Calculated properties

## Fe3Co4 (I4/mmm), (110) slab
DFT-r2SCAN results
remark: on (110), next to Co and Fe
dissociative chemisorption energy of H2 with fragments on neighbouring sites at the r²SCAN level: -1.18 eV